Computed values

Task: estimate the HSE12s result for monoclinic PbCO$_{2}$Cl (C2/m).
Answer: computed smallest direct gap 4.632 eV

As measured, undoped SiSe2 (phase not stated) has a band gap of 2.4 eV.
Task: estimate the HISS+SOC result for Sn substituting for Si in SiSe2 (Ibam) (6.25% Sn).
Answer: computed widest gap near the Fermi level 3.071 eV and computed gap between filled and empty levels 3.071 eV